## Ni2Si (space group Pnma, No. 62), O diffusing interstitially
r²SCAN+rVV10 on rescaled r²SCAN geometries results
remark: not checked against measurements
diffusion barrier in the (001) plane without zero-point correction: 1.34 eV
migration energy Em within the (001) plane including r2SCAN ZPE: 1.34 eV

## TiSi2 (space group Fddd, No. 70), B diffusing interstitially, a < b < c axis setting
RPBE on rescaled r²SCAN geometries results
remark: not checked against measurements; by separate channels that join only at a higher energy
diffusion barrier in the (001) plane without zero-point correction: 1.61 eV
migration energy Em within the (001) plane including r2SCAN ZPE: 1.57 eV

## AlTiN2 (space group I4_1/amd, No. 141), O diffusing interstitially, host N pushed off its site and replaced by O in the relaxed initial state
RPBE on rescaled r²SCAN geometries results
remark: not checked against measurements; by separate channels that join only at a higher energy
diffusion barrier in the (001) plane without zero-point correction: 2.16 eV
migration energy Em within the (001) plane including r2SCAN ZPE: 2.15 eV

## Ti (space group P6_3/mmc, No. 194), B diffusing interstitially
DFT-r2SCAN results
remark: this method missed its lab check on diffusivities
diffusion barrier in the (001) plane without zero-point correction: 1.28 eV
ZPE-corrected diffusion barrier in the (001) plane: 1.24 eV

## Al3Ti (space group I4/mmm, No. 139), O diffusing interstitially
DFT-r2SCAN results
remark: not checked against measurements
diffusion barrier in the (001) plane without zero-point correction: 0.31 eV
ZPE-corrected diffusion barrier in the (001) plane: 0.31 eV